[HSE06+D3] HfTi2S6 (R-3): lowest optical phonon at the zone centre (negative if imaginary) = 74.07 cm⁻¹
[DFT (r2SCAN)] MgCd2WO6 (R3): volume = 11.6 Å³/atom
[r2SCAN+D3(BJ)-ATM] AlAsO6Sr2 (Fm-3m), +1% uniaxial strain along [111]: energy relative to the unstrained cell = 1.315 meV/atom, uniaxial stress, positive in tension = 3.928 GPa
[DFT (PBEsol)] SrSnO3 (C2/m): formation energy = -2.22 eV/atom
[DFT (PBEsol)] GeNSc2Ti (P4/mmm), on the lattice of Sc2TiSnN: density of states within about 0.2 eV of the Fermi level = 0.870 states/eV per atom, spin polarisation near the Fermi level = 2.92 %, largest spin moment on one atom = 0.227 μB
[BEEF-vdW] HLiPt (P4/mmm): elastic constant C33 = 101.7 GPa, elastic constant C44 = 27.97 GPa, Drude plasma energy (mean over directions) = 5.857 eV, Drude plasma energy (in the basal plane) = 6.179 eV, Drude plasma energy (along c) = 5.152 eV, resistivity times mean free path, ρλ (mean over directions) = 15.40 10⁻¹⁶ Ω m²
[DFT (PBEsol)] CoNi2Zn3 (P4/mmm): volume = 11.4 Å³/atom
[WC] LaO8ScV2 (I-4m2) (remark: doubtful: it includes the strain energy of another functional's geometry): formation energy = -2.92 eV/atom
[DFT (LDA)] AgLiP2 (C2/m) (remark: doubtful: it includes the strain energy of another functional's geometry): formation energy = -0.18 eV/atom
[DFT (r2SCAN)] Ag3Al6Cu (P-3m1): volume = 15.8 Å³/atom
[hybrid DFT (HSE06)] Ag3KSe4Zr (P-43m), +0.8% uniaxial strain along [110]: lowest optical phonon at the zone centre (negative if imaginary) = 39.18 cm⁻¹
[MACE-MPA-0 (machine-learned potential)] C5Mo2Si2Ti (P3m1) (remark: without LO-TO splitting): highest zone-center phonon = 705 cm-1